TM run on NbNiCo4 [#216] finished: net magnetic moment = 0.84 μB/atom